Computed values

[PET-OMAD-S (machine-learned potential)] Bi4Sb2Se9, ultrathin sheet (remark: doubtful: the cell and its end members may not have kept one structure): E_mix (reference: Sb2Se3 and Bi2Se3 sheets of the same type) = -3.701 meV/atom